{"compound": "Cd3Zn", "space_group": "P63/mmc", "method": "r2SCAN+rVV10", "shear modulus [GPa]": 26, "E [GPa]": 67}
{"compound": "KInO₂", "space_group": "No. 194", "method": "DFT-r2SCAN", "shear modulus [GPa]": 53, "E [GPa]": 134}
{"compound": "Cu3Cd2Ga", "space_group": "P63/mmc", "method": "DFT-r2SCAN", "shear modulus [GPa]": 54, "E [GPa]": 140}
{"compound": "BaLa9Al2N8", "space_group": "P4mm", "method": "DFT-PBEsol", "shear modulus [GPa]": 45, "E [GPa]": 115}
{"compound": "CaCo3As8O16", "space_group": "P-4b2", "method": "r2SCAN+U", "shear modulus [GPa]": 20, "E [GPa]": 54}
{"compound": "LaBe₂PN₄", "space_group": "No. 152", "method": "DFT-r2SCAN", "shear modulus [GPa]": 110, "E [GPa]": 276}
{"compound": "SrCa₂Al₆C₆", "space_group": "No. 162", "method": "DFT-r2SCAN", "shear modulus [GPa]": 113, "E [GPa]": 262}
{"compound": "YThRu₂", "space_group": "No. 38", "method": "DFT-r2SCAN", "shear modulus [GPa]": 22, "E [GPa]": 62}
{"compound": "Nb₃Mo₂Ge₃C", "space_group": "No. 193", "method": "DFT-r2SCAN", "shear modulus [GPa]": 102, "E [GPa]": 264}
{"compound": "K₂Ni₉In₂Sn₅", "space_group": "No. 164", "method": "r2SCAN+rVV10", "shear modulus [GPa]": 26, "E [GPa]": 68}
{"compound": "Bi₇Mg₅Te₁₆", "space_group": "No. 160", "method": "r2SCAN+rVV10", "shear modulus [GPa]": 17, "E [GPa]": 44}
{"compound": "HfTiO₄", "space_group": "No. 141", "method": "DFT-r2SCAN", "shear modulus [GPa]": 49, "E [GPa]": 137}